GeSi3 in Cmcm, P substituting for Si (next to 1 Ge and 3 Si), 1 in 24 / PET-OMat-S (machine-learned potential) / substitution energy: 0.14 eV
trigonal SnSi$_4$C$_5$ in P3m1, no. 156, antimony substitutional on silicon (SbSi) (site 1 of 4), 1 in 16 / PBE+D3 (remark: doubtful: it includes the strain energy of another functional's geometry) / substitution energy: 4.19 eV
Ge3Si3N8 in Pm, S substituting for N (site 3 of 8), 1 in 16 / DFT-LDA / substitution energy: 3.80 eV
cubic intermetallic CsHg$_2$ in Fd$\bar{3}$m, no. 227, rubidium substitutional on cesium (RbCs), 1 in 8 / optB88-vdW (remark: doubtful: it includes the strain energy of another functional's geometry) / substitution energy: 0.01 eV
monoclinic InGaAl2N4 in #6, point defect Mg_Al (site 2 of 2), sublattice concentration 1/8 / PET-OMat-S (machine-learned potential) / substitution energy: 1.93 eV
trigonal AuCuSb$_2$ (gold copper antimonide) in P$\bar{3}$m1, no. 164, silver substitutional on copper (AgCu), 1 in 9 / DFT (PBE) (remark: doubtful: it includes the strain energy of another functional's geometry) / substitution energy: 0.25 eV
tetragonal Pb$_2$AlTaO$_6$ (lead aluminum tantalum oxide) in P4/mmm, no. 123, chlorine substitutional on oxygen (ClO) (next to 1 Al and 1 Ta), 1 in 18 / DFT (PBE) / substitution energy: 3.51 eV
monoclinic WMo$_3$STe$_7$ in Pm, no. 6, chlorine substitutional on sulfur (ClS), 1 in 4 / DFT-LDA (remark: doubtful: it includes the strain energy of another functional's geometry) / substitution energy: 0.36 eV
rhombohedral LiScS$_2$ (lithium scandium sulfide) in R$\bar{3}$m, no. 166, phosphorus substitutional on sulfur (PS), 1 in 26 / MACE-MPA-0 (machine-learned potential) / substitution energy: 2.32 eV
zinc blende HgS, selenium substitutional on sulfur (SeS), 1 in 16 / PET-MAD-S 1.6 (machine-learned potential) / substitution energy: -0.03 eV
orthorhombic LiInOTe in Pmm2, no. 25, gallium substitutional on indium (GaIn), 1 in 8 / DFT-LDA / substitution energy: -0.52 eV
Ti2ZrCN2 in I4mm, S substituting for N (next to 2 Ti and 4 Zr), 1 in 10 / DFT (PBEsol) / substitution energy: 3.15 eV
monoclinic WMoTe$_4$ (tungsten molybdenum telluride) in Cm, no. 8, vanadium substitutional on tungsten, 1 in 6 / rVV10 / substitution energy: -0.59 eV
AlB2-type MgB$_2$ in P6/mmm, no. 191, aluminum substitutional on boron (AlB), 1 in 16 / PBE+D3(BJ) (remark: doubtful: it includes the strain energy of another functional's geometry) / substitution energy: 2.80 eV
rhombohedral Bi$_5$Sb$_3$ (bismuth antimonide) in R3m, no. 160, lead substitutional on antimony (PbSb), 1 in 12 / revTPSS (remark: doubtful: it includes the strain energy of another functional's geometry) / substitution energy: 0.52 eV
tetragonal NiCo$_2$S$_4$ (nickel cobalt sulfide) in I4$_1$/amd, no. 141, germanium substitutional on cobalt (GeCo), 1 in 8 / DFT (PBEsol) / substitution energy: 0.95 eV
HfZrO4 in P21, Cu substituting for Zr, 1 in 4 / DFT (PBE) / substitution energy: 11.40 eV
trigonal SnSi$_2$Ge$_3$ in P3m1, no. 156, indium substitutional on silicon (InSi) (site 2 of 2), 1 in 8 / PET-OMAD-S (machine-learned potential) / substitution energy: 0.35 eV
Co7Al9 in Pm-3m, In substituting for Al (next to 7 Al and 7 Co), 1 in 18 / SevenNet-0 (machine-learned potential) / substitution energy: 1.50 eV
In2GaN3 in P3m1, Sn substituting for In (site 4 of 4), 1 in 12 / PET-OMat-S (machine-learned potential) / substitution energy: 0.17 eV
beta-AlF$_3$, cadmium substitutional on aluminum (CdAl) (site 1 of 2), 1 in 6 / SevenNet-l3i5 (machine-learned potential) / substitution energy: 7.95 eV
KCu4S3 in P4/mmm, I substituting for S (4-fold site), 1 in 12 / DFT (PBEsol) / substitution energy: 0.14 eV
TiFeO3 in R3c, Pb substituting for Ti, 1 in 8 / DFT (PBE) / substitution energy: 5.90 eV
cubic PdSi (palladium silicide) in P2$_1$3, no. 198, tin substitutional on silicon (SnSi), 1 in 16 / r2SCAN meta-GGA / substitution energy: 0.24 eV
orthorhombic TaAlB$_4$ (tantalum aluminum boride) in Pmmm, no. 47, silicon substitutional on aluminum (SiAl), 1 in 4 / DFT (PBE) / substitution energy: 2.12 eV
cubic perovskite KMgF$_3$, aluminum substitutional on magnesium (AlMg), 1 in 7 / revPBE (remark: doubtful: it includes the strain energy of another functional's geometry) / substitution energy: 3.76 eV
In3Al3PAs5 in P3m1, Fe substituting for Al (site 2 of 3), 1 in 9 / MACE-MPA-0 (machine-learned potential) / substitution energy: 1.93 eV
C15b CaMgNi$_4$, copper substitutional on nickel (CuNi), 1 in 16 / DFT (PBEsol) / substitution energy: 0.08 eV
trigonal GaAl$_2$N$_3$ (gallium aluminum nitride) in P3m1, no. 156, tin substitutional on aluminum (SnAl) (site 2 of 2), 1 in 8 / DFT (PBE) (remark: doubtful: it includes the strain energy of another functional's geometry) / substitution energy: 4.84 eV
C15 HfV$_2$ in Fd$\bar{3}$m, no. 227, tantalum substitutional on hafnium ($\mathrm{Ta_{Hf}}$), 1 in 8 / DFT (PBEsol) / substitution energy: -0.37 eV
Cu4InGa3O8 in P2/m, Zn substituting for Cu (site 1 of 2), 1 in 8 / DFT (PBEsol) / substitution energy: 0.15 eV
monoclinic HfSnS$_2$Se$_2$ in Pm, no. 6, lanthanum substitutional on hafnium (LaHf), 1 in 4 / revTPSS (remark: doubtful: it includes the strain energy of another functional's geometry) / substitution energy: 0.20 eV